NbIn$_3$O$_4$ (space group Imm2); r2SCAN0; calculated band-gap energy 2.7 eV
GaSc$_2$Y$_3$N$_6$ (space group P4/mmm); HSE06; mass per unit volume 5.508 g/cm3; mean distance to the closest neighbouring atom 2.309 Å; a 3.319 Å; c-axis lattice parameter 13.97 Å; mean Ga-site bond distance (CN = 6) 2.327 Å
Al$_3$GaP$_2$Sb$_2$ (space group P-4m2), [001] axis strained uniaxially by +2%; WC; calculated E$_g$^dir 0.775 eV
Mo$_2$SSe$_2$Te (space group Pm), -1% equibiaxial strain in (001); HSE06+D3; mean atomic volume 20 A^3/atom
AlGa$_2$N$_2$As (space group Cm); PET-OMAD-S (machine-learned potential); Voigt–Reuss–Hill shear modulus 67.52 GPa; Hill-averaged Young's modulus 172.5 GPa; Poisson's ratio (Voigt–Reuss–Hill average) 0.277; Vickers hardness H$_V$ from an empirical formula 10.20 GPa; longitudinal sound speed in the polycrystalline material 6.420 km/s; transverse wave speed c$_T$ in a polycrystalline solid 3.565 km/s
In$_2$HgMgF$_{10}$ (space group P-1); HSE06; calculated band-gap energy 4.5 eV
TiBaO$_3$ (space group Amm2), sheared by +1.12% between the [100] and [001] axes; B3PW91; calculated band-gap energy 4.1 eV; vs experimental value: unstrained TiBaO3 (perovskite, P4mm): band gap = 3.3 eV (approximate)
GeP (space group P-6m2); rev-vdW-DF2; mass per unit volume 4.850 g/cm3; mean distance to the closest neighbouring atom 2.622 Å; a 3.503 Å; c-axis lattice parameter 3.337 Å; shortest interatomic distance involving Ge 2.622 Å; vs experimental value: GeP (tetragonal high-pressure phase (distorted NaCl), quenched, I4mm): density = 4.9 g/cm³ (X-ray density)
SnY$_3$Mg$_2$ (space group P-3m1); PET-OMAD-S (machine-learned potential); mean atomic volume 26 A^3/atom
Ag$_5$Hf (space group P4/mmm); LDA; mean density of states in a window of roughly ±0.2 eV centred on E$_F$ 0.521 states/eV per atom
HgCaO$_2$ (space group R-3m), [11-20] axis strained uniaxially by +4.5%; PBEsol; energy difference ΔE with respect to the unstrained lattice 7.405 meV atom⁻¹; uniaxial stress (tension positive) 3.098 GPa
PbBe$_2$SiP$_4$ (space group I-4); LDA (remark: doubtful: it includes the strain energy of another functional's geometry); ΔH$_f$ -0.2 eV per atom
PdTiS$_2$ (space group R-3m); r²SCAN; calculated band-gap energy 0.0 eV
Zn$_3$Mg$_2$Se$_2$Te$_3$ (space group R3m); PBEsol (remark: doubtful); orientationally averaged electronic relative permittivity ε$_r$,∞ 7.141; directionally averaged lattice thermal conductivity κ$_L$ at 300 K 5.625 W/m-K; κ$_{ph}$(300 K) perpendicular to the c axis 6.546 W/m-K; c-axis lattice thermal conductivity at 300 K 3.783 W/m-K; lattice thermal conductivity (κ$_{xx}$ + κ$_{yy}$ + κ$_{zz}$)/3 at 300 K with one isotope per element 5.799 W/m-K; n$_∞$ (orientational average) 2.672
InTeS (space group Cmcm); PBEsol; mean density of states in a window of roughly ±0.2 eV centred on E$_F$ 0.247 states/eV per atom
NbTiHfN$_3$ (space group I4mm); r²SCAN; mean density of states in a window of roughly ±0.4 eV centred on E$_F$ 0.384 states/eV per atom; highest zone-center phonon frequency of the computed cell 649.4 cm⁻¹
ScNaS$_2$ (space group R3m); r²SCAN; ΔH$_f$ -2.0 eV per atom
Ni$_4$VNb$_3$ (space group I4mm); HSE06; calculated band-gap energy 0.0 eV
VAg$_3$Te$_4$ (space group P-43m); rev-vdW-DF2; ΔH$_f$ -0.1 eV per atom
Zr$_3$Mg (space group I4/mmm), -0.75% equibiaxial strain in (001); LDA (remark: doubtful: the average over energy may be far from the value at the Fermi level itself, and can even change the other way); mean density of states in a window of roughly ±0.2 eV centred on E$_F$ 0.825 states/eV per atom
WNbC (space group P3m1); PET-MAD-S 1.6 (machine-learned potential); mean atomic volume 13 A^3/atom
ZnMgS$_2$ (space group Pmc2$_1$); r²SCAN; ΔH$_f$ -1.3 eV per atom
Mo$_2$Ti$_2$N$_3$ (space group C2/m); WC (remark: doubtful: it includes the strain energy of another functional's geometry); ΔH$_f$ -1.2 eV per atom
Hf3TeSe (space group Cmcm); rVV10; bulk modulus B$_0$ 51 GPa
Mo$_3$WNb$_2$ (space group Cmm2); optB88-vdW; mean density of states in a window of roughly ±0.2 eV centred on E$_F$ 0.592 states/eV per atom
Zr$_4$Se$_3$S$_5$ (space group Cm); HSE06+D3(BJ); calculated E$_g$^dir 1.191 eV; orientationally averaged effective hole mass (harmonic average) 0.488 m_0
MoNbV$_2$Si$_4$ (space group Pmm2); PBEsol; bulk modulus B$_0$ 183 GPa
Bi$_2$Sc$_3$S (space group C2/m); r²SCAN; mean density of states in a window of roughly ±0.4 eV centred on E$_F$ 0.431 states/eV per atom; highest zone-center phonon frequency of the computed cell 276.1 cm⁻¹
Ga4AlInAs2Sb4 (space group C2, no. 5); PBEsol; Voigt–Reuss–Hill shear modulus 30.26 GPa; Hill-averaged Young's modulus 76.52 GPa; highest zone-center phonon frequency of the computed cell 326.9 cm⁻¹; enthalpy of mixing ΔH$_{mix}$ from the Imm2 end members Ga$_2$AlAsSb$_2$ and Ga$_2$InAsSb$_2$ -0.149 meV atom⁻¹; Poisson's ratio (Voigt–Reuss–Hill average) 0.264; Vickers hardness H$_V$ from an empirical formula 4.570 GPa
Zn$_2$Ge$_3$O$_8$ (space group C2/m); r²SCAN; static relative permittivity 11
Mo$_4$VNb$_3$ (space group P4/mmm); PET-OMat-S (machine-learned potential) (remark: without LO-TO splitting); highest phonon wavenumber at q = 0 (without LO–TO splitting) 292 cm⁻¹
Cd$_3$Mg$_2$Se$_3$Te$_2$ (space group R3m), [0001] axis strained uniaxially by -1.2%; PBEsol (remark: without LO-TO splitting); highest phonon wavenumber at q = 0 (without LO–TO splitting) 311 cm⁻¹